Computed values

one Si atom on suspended 1H-MoS2 monolayer with a closest-spaced top–bottom pair of S vacancies, in its as-landed position by r2SCAN+rVV10 -> harmonic wavenumber of the guest with the sheet held still (highest mode) 395 cm-1, harmonic wavenumber of the guest with the sheet held still (2nd highest mode) 394 cm-1, harmonic wavenumber of the guest with the sheet held still (3rd highest mode) 350 cm-1